Calculated properties

Compound	Space group	Theory	ΔEf [eV/atom]	experiment
lanthanum oxybromide	P4/nmm, #129	PBEsol	-3.04	-
Aurivillius-phase strontium bismuth niobate	Cmc21, #36	PBE	-2.29	-
tetragonal pentavanadium trisilicide	-	BEEF-vdW	-0.58	formation enthalpy = -462.2 kJ/mol (tetragonal)
ZrSnS3	Pnma	PBE+D3	-1.18	-